At the r²SCAN level, an In atom (with a share of the trapped electrons; neighbours O at 2.14, 2.20, 2.20 and 2.25 Å; nearest metal In at 3.13 Å; 1.84 Å from the defect) at an O vacancy (charge 0; the missing O was bonded to 4 In; nearest metals In at 1.8 Å, In at 1.9 Å, In at 2.4 Å, In at 2.5 Å and Ga at 3.5 Å) in a-In-Ga-O (cation ratio In:Ga = 2:1) (remark: not checked against measurements; a learned potential made the glass; with the core hole its sign may differ) shows an In 1s binding energy shift in the initial-state approximation, relative to the In mean in the pristine film of 0.21 eV and an initial-state In 1s core-level binding energy shift relative to the same atom in the defect-free structure of 0.18 eV.
At the r²SCAN level, an In atom (bonded to 5 O; 2.82 Å from the defect) at an O vacancy (charge +2; the missing O was bonded to 1 In and 2 Ga; nearest metals Ga at 2.1 Å, Ga at 2.2 Å, In at 2.8 Å, In at 3.4 Å and In at 3.5 Å) in a-In–Ga–Zn–O with cation ratio In:Ga:Zn = 3:1:1 (remark: not checked against measurements; a learned potential made the glass; without the cell's charged background, about 0.2 eV higher per unit of positive charge; with the core hole its sign may differ) shows an In 1s binding energy shift in the initial-state approximation, relative to the In mean in the pristine film of -0.16 eV and an initial-state In 1s core-level binding energy shift relative to the same atom in the defect-free structure of 0.10 eV.
At the r²SCAN level, an In atom (bonded to 6 O; 3.86 Å from the defect) at an O vacancy (charge +2; the missing O was bonded to 4 In; nearest metals In at 2.1 Å, In at 2.3 Å, In at 2.5 Å, In at 2.6 Å and In at 3.3 Å) in a-In-Zn-O (cation ratio In:Zn = 2:1) (remark: not checked against measurements; a learned potential made the glass; without the cell's charged background, about 0.2 eV higher per unit of positive charge; with the core hole its sign may differ) shows an In 1s binding energy shift in the initial-state approximation, relative to the In mean in the pristine film of 0.14 eV and an initial-state In 1s core-level binding energy shift relative to the same atom in the defect-free structure of 0.12 eV.
At the r²SCAN level, an In atom (bonded to 6 O; 3.57 Å from the defect) at an O vacancy holding two H (charge 0; as two H on metals; the missing O was bonded to 2 In and 2 Ga; nearest metals Ga at 1.8 Å, In at 2.3 Å, Ga at 2.5 Å, In at 2.6 Å and Ga at 3.5 Å) in a-In-Ga-O (cation ratio In:Ga = 3:1) (remark: not checked against measurements; a learned potential made the glass; with the core hole its sign may differ) shows an In 1s binding energy shift in the initial-state approximation, relative to the In mean in the pristine film of 0.31 eV and an initial-state In 1s core-level binding energy shift relative to the same atom in the defect-free structure of 0.01 eV.
According to r²SCAN, an In atom (bonded to 5 O; to 6 O without the defect; 2.19 Å from the defect) at an O vacancy with one H 2.8 Å away (charge -1; as H on metal; the missing O was bonded to 4 In; the metals nearest to the vacant site are In at 1.7 Å, In at 2.0 Å, In at 2.2 Å, In at 2.4 Å and Ga at 3.4 Å) in a-In–Ga–Zn–O with cation ratio In:Ga:Zn = 3:2:1 (remark: not checked against measurements; a learned potential made the glass; it may ionize in a larger cell; metals trap two of the electrons, and in HSE06 such forms are almost never as stable as charge +1; without the cell's charged background, about 0.2 eV higher per unit of positive charge; with the core hole its sign may differ) has an In 1s binding energy shift in the initial-state approximation, relative to the In mean in the pristine film of 0.00 eV and an initial-state In 1s core-level binding energy shift relative to the same atom in the defect-free structure of 0.40 eV.
At the r²SCAN level, an In atom (bonded to 6 O; to 5 O without the defect; 2.53 Å from the defect) at interstitial H (charge -1; as a hydroxyl; nearest metals In at 2.5 Å, In at 2.5 Å, In at 2.6 Å, In at 2.8 Å and Ga at 3.0 Å) in a-In-Ga-O (cation ratio In:Ga = 1:1) (remark: not checked against measurements; a learned potential made the glass; metals trap two of the electrons, and in HSE06 such forms are almost never as stable as charge +1; includes a lasting rearrangement of the glass; without the cell's charged background, about 0.2 eV higher per unit of positive charge; with the core hole its sign may differ) shows an In 1s binding energy shift in the initial-state approximation, relative to the In mean in the pristine film of 0.10 eV and an initial-state In 1s core-level binding energy shift relative to the same atom in the defect-free structure of 0.21 eV.
According to r²SCAN, an In atom (bonded to 6 O; 3.63 Å from the defect) at interstitial H (charge -1; as H on metal; nearest metals Zn at 1.6 Å, Ga at 1.8 Å, Ga at 2.6 Å, Ga at 3.2 Å and In at 3.2 Å) in a-In–Ga–Zn–O with cation ratio In:Ga:Zn = 1:2:1 (remark: not checked against measurements; a learned potential made the glass; usually not the lowest form at this charge; includes a lasting rearrangement of the glass; without the cell's charged background, about 0.2 eV higher per unit of positive charge; with the core hole its sign may differ) has an In 1s binding energy shift in the initial-state approximation, relative to the In mean in the pristine film of -0.01 eV and an initial-state In 1s core-level binding energy shift relative to the same atom in the defect-free structure of 0.24 eV.
According to r²SCAN, an In atom (neighbours O at 2.09, 2.11, 2.13, 2.19 and 2.19 Å; nearest metal Zn at 3.38 Å; 2.41 Å from the defect) at an O vacancy (charge +2; the missing O was bonded to 4 In; nearest metals In at 2.2 Å, In at 2.4 Å, In at 2.6 Å, Ga at 2.7 Å and In at 2.8 Å) in amorphous In-Ga-Zn oxide (In:Ga:Zn = 2:3:1) (remark: not checked against measurements; a learned potential made the glass; without the cell's charged background, about 0.2 eV higher per unit of positive charge; with the core hole its sign may differ) has an In 1s binding energy shift in the initial-state approximation, relative to the In mean in the pristine film of 0.48 eV and an initial-state In 1s core-level binding energy shift relative to the same atom in the defect-free structure of 0.47 eV.
According to r²SCAN, an In atom (bonded to 5 O; to 6 O without the defect; 3.99 Å from the defect) at interstitial H (charge -1; as H on metal; nearest metals Ga at 1.6 Å, In at 1.9 Å, Ga at 2.9 Å, Ga at 3.3 Å and In at 3.6 Å) in amorphous In-Ga oxide (In:Ga = 1:2) (remark: not checked against measurements; a learned potential made the glass; usually not the lowest form at this charge; without the cell's charged background, about 0.2 eV higher per unit of positive charge; with the core hole its sign may differ) has an In 1s binding energy shift in the initial-state approximation, relative to the In mean in the pristine film of -0.23 eV and an initial-state In 1s core-level binding energy shift relative to the same atom in the defect-free structure of -0.24 eV.
According to r²SCAN, an In atom (neighbours O at 2.00, 2.06, 2.14, 2.19 and 2.33 Å; nearest metal Zn at 2.84 Å; 2.23 Å from the defect) at an O vacancy (charge +2; the missing O was bonded to 2 In and 1 Ga; nearest metals Ga at 2.0 Å, In at 2.2 Å, In at 2.5 Å, Ga at 3.3 Å and Zn at 3.6 Å) in a-In–Ga–Zn–O with cation ratio In:Ga:Zn = 2:1:2 (remark: not checked against measurements; a learned potential made the glass; includes a lasting rearrangement of the glass; without the cell's charged background, about 0.2 eV higher per unit of positive charge; with the core hole its sign may differ) has an In 1s binding energy shift in the initial-state approximation, relative to the In mean in the pristine film of 0.38 eV and an initial-state In 1s core-level binding energy shift relative to the same atom in the defect-free structure of 0.73 eV.
According to r²SCAN, an In atom (bonded to 6 O; 3.98 Å from the defect) at an O vacancy (charge +2; the missing O was bonded to 3 In; nearest metals In at 2.3 Å, In at 2.5 Å, In at 3.2 Å, In at 3.6 Å and In at 3.7 Å) in amorphous In-Zn oxide (In:Zn = 5:1) (remark: not checked against measurements; a learned potential made the glass; includes a lasting rearrangement of the glass; without the cell's charged background, about 0.2 eV higher per unit of positive charge; with the core hole its sign may differ) has an In 1s binding energy shift in the initial-state approximation, relative to the In mean in the pristine film of -0.40 eV and an initial-state In 1s core-level binding energy shift relative to the same atom in the defect-free structure of -0.07 eV.
According to r²SCAN, an In atom (bonded to 5 O; to 6 O without the defect; 2.80 Å from the defect) at interstitial H (charge -1; as a hydroxyl; nearest metals Zn at 2.5 Å, Zn at 2.7 Å, In at 2.8 Å, In at 2.8 Å and In at 3.0 Å) in amorphous In-Zn oxide (In:Zn = 1:1) (remark: not checked against measurements; a learned potential made the glass; it may ionize in a larger cell; metals trap two of the electrons, and in HSE06 such forms are almost never as stable as charge +1; without the cell's charged background, about 0.2 eV higher per unit of positive charge; with the core hole its sign may differ) has an In 1s binding energy shift in the initial-state approximation, relative to the In mean in the pristine film of 0.30 eV and an initial-state In 1s core-level binding energy shift relative to the same atom in the defect-free structure of 0.36 eV.
At the r²SCAN level, an In atom (bonded to 6 O; 3.31 Å from the defect) at interstitial H (charge -1; as H on metal; nearest metals Zn at 1.6 Å, In at 1.9 Å, In at 3.1 Å, In at 3.3 Å and Zn at 3.5 Å) in amorphous In-Ga-Zn oxide (In:Ga:Zn = 2:1:3) (remark: not checked against measurements; a learned potential made the glass; usually not the lowest form at this charge; without the cell's charged background, about 0.2 eV higher per unit of positive charge; with the core hole its sign may differ) shows an In 1s binding energy shift in the initial-state approximation, relative to the In mean in the pristine film of -0.17 eV and an initial-state In 1s core-level binding energy shift relative to the same atom in the defect-free structure of -0.02 eV.
At the r²SCAN level, an In atom (bonded to 5 O; 2.70 Å from the defect) at interstitial H (charge -1; as a hydroxyl; nearest metals Zn at 2.4 Å, Zn at 2.4 Å, In at 2.6 Å, In at 2.7 Å and Ga at 3.1 Å) in amorphous In-Ga-Zn oxide (In:Ga:Zn = 5:1:6) (remark: not checked against measurements; a learned potential made the glass; it may ionize in a larger cell; metals trap two of the electrons, and in HSE06 such forms are almost never as stable as charge +1; without the cell's charged background, about 0.2 eV higher per unit of positive charge; with the core hole its sign may differ) shows an In 1s binding energy shift in the initial-state approximation, relative to the In mean in the pristine film of -0.21 eV and an initial-state In 1s core-level binding energy shift relative to the same atom in the defect-free structure of 0.11 eV.
At the r²SCAN level, an In atom (bonded to 5 O; 2.87 Å from the defect) at an O vacancy (charge 0; the missing O was bonded to 3 In and 1 Zn; nearest metals In at 2.1 Å, In at 2.1 Å, Zn at 2.6 Å, In at 2.9 Å and Zn at 3.7 Å) in amorphous In-Ga-Zn oxide (In:Ga:Zn = 10:1:1) (remark: not checked against measurements; a learned potential made the glass; with the core hole its sign may differ) shows an In 1s binding energy shift in the initial-state approximation, relative to the In mean in the pristine film of 0.05 eV and an initial-state In 1s core-level binding energy shift relative to the same atom in the defect-free structure of -0.12 eV.
According to r²SCAN, an In atom (bonded to 6 O; 3.85 Å from the defect) at an O vacancy with two H 4.3 Å away (charge 0; as two H on metals; the missing O was bonded to 4 In; the metals nearest to the vacant site are In at 2.2 Å, In at 2.7 Å, In at 2.7 Å, In at 2.9 Å and Zn at 3.0 Å) in a-In-Zn-O (cation ratio In:Zn = 1:2) (remark: not checked against measurements; a learned potential made the glass; includes a lasting rearrangement of the glass; with the core hole its sign may differ) has an In 1s binding energy shift in the initial-state approximation, relative to the In mean in the pristine film of 0.03 eV and an initial-state In 1s core-level binding energy shift relative to the same atom in the defect-free structure of -0.11 eV.
According to r²SCAN, an In atom (bonded to 6 O; 2.98 Å from the defect) at interstitial H (charge -1; as a hydroxyl; nearest metals Ga at 2.3 Å, In at 2.6 Å, In at 2.8 Å, In at 2.8 Å and Ga at 3.0 Å) in a-In–Ga–Zn–O with cation ratio In:Ga:Zn = 3:1:2 (remark: not checked against measurements; a learned potential made the glass; it may ionize in a larger cell; metals trap two of the electrons, and in HSE06 such forms are almost never as stable as charge +1; without the cell's charged background, about 0.2 eV higher per unit of positive charge; with the core hole its sign may differ) has an In 1s binding energy shift in the initial-state approximation, relative to the In mean in the pristine film of 0.02 eV and an initial-state In 1s core-level binding energy shift relative to the same atom in the defect-free structure of 0.01 eV.
According to r²SCAN, an In atom (bonded to 6 O; 2.77 Å from the defect) at interstitial H (charge +1; as a hydroxyl; nearest metals Ga at 2.3 Å, Ga at 2.6 Å, In at 2.8 Å, Zn at 2.9 Å and In at 3.0 Å) in amorphous InGaZnO4 (cooled at 3 K/ps) (remark: not checked against measurements; a learned potential made the glass; includes a lasting rearrangement of the glass; without the cell's charged background, about 0.2 eV higher per unit of positive charge; with the core hole its sign may differ) has an In 1s binding energy shift in the initial-state approximation, relative to the In mean in the pristine film of 0.04 eV and an initial-state In 1s core-level binding energy shift relative to the same atom in the defect-free structure of 0.29 eV.
According to r²SCAN, an In atom (bonded to 6 O; 3.24 Å from the defect) at an O vacancy (charge +2; the missing O was bonded to 1 In and 2 Ga; nearest metals In at 1.8 Å, Ga at 2.2 Å, Ga at 2.5 Å, In at 3.2 Å and Ga at 3.5 Å) in a-In–Ga–Zn–O with cation ratio In:Ga:Zn = 1:4:1 (remark: not checked against measurements; a learned potential made the glass; includes a lasting rearrangement of the glass; without the cell's charged background, about 0.2 eV higher per unit of positive charge; with the core hole its sign may differ) has an In 1s binding energy shift in the initial-state approximation, relative to the In mean in the pristine film of -0.01 eV and an initial-state In 1s core-level binding energy shift relative to the same atom in the defect-free structure of 0.20 eV.
According to r²SCAN, an In atom (bonded to 6 O; 3.39 Å from the defect) at an O vacancy with one H 3.3 Å away (charge -1; as H on metal; the missing O was bonded to 3 In; the metals nearest to the vacant site are In at 1.4 Å, In at 1.9 Å, In at 2.3 Å, In at 3.1 Å and In at 3.8 Å) in amorphous In2O3 (remark: not checked against measurements; a learned potential made the glass; metals trap two of the electrons, and in HSE06 such forms are almost never as stable as charge +1; without the cell's charged background, about 0.2 eV higher per unit of positive charge; with the core hole its sign may differ) has an In 1s binding energy shift in the initial-state approximation, relative to the In mean in the pristine film of -0.02 eV and an initial-state In 1s core-level binding energy shift relative to the same atom in the defect-free structure of 0.18 eV.
At the r²SCAN level, an In atom (bonded to 6 O; to 5 O without the defect; 3.60 Å from the defect) at interstitial H (charge -1; as H on metal; nearest metals Zn at 1.7 Å, Zn at 1.9 Å, In at 2.3 Å, Ga at 2.4 Å and Zn at 3.1 Å) in a-In–Ga–Zn–O with cation ratio In:Ga:Zn = 5:1:3 (remark: not checked against measurements; a learned potential made the glass; usually not the lowest form at this charge; without the cell's charged background, about 0.2 eV higher per unit of positive charge; with the core hole its sign may differ) shows an In 1s binding energy shift in the initial-state approximation, relative to the In mean in the pristine film of -0.14 eV and an initial-state In 1s core-level binding energy shift relative to the same atom in the defect-free structure of -0.53 eV.
According to r²SCAN, an In atom (with a share of the trapped electrons; neighbours O at 2.13, 2.14 and 2.15 Å; nearest metal Zn at 2.50 Å; 3.14 Å from the defect) at interstitial H (charge -1; as a hydroxyl; nearest metals Zn at 2.5 Å, Zn at 2.6 Å, Zn at 2.6 Å, Zn at 2.7 Å and In at 2.7 Å) in a-In-Zn-O (cation ratio In:Zn = 1:5) (remark: not checked against measurements; a learned potential made the glass; it may ionize in a larger cell; metals trap two of the electrons, and in HSE06 such forms are almost never as stable as charge +1; includes a lasting rearrangement of the glass; without the cell's charged background, about 0.2 eV higher per unit of positive charge; with the core hole its sign may differ) has an In 1s binding energy shift in the initial-state approximation, relative to the In mean in the pristine film of 0.17 eV and an initial-state In 1s core-level binding energy shift relative to the same atom in the defect-free structure of -0.14 eV.